DFT results

Within r2SCAN+rVV10, TiNbRu4Al2 in R-3m, #166 (-1% isotropic strain within the (0001) plane) is found to have a mean density of states in a window of roughly ±0.2 eV centred on EF of 0.532 states/eV per atom.
Within Stillinger-Weber (force field), ordered Cd0.75Zn0.25Te in Pm, #6 is found to have a bulk modulus of 45 GPa.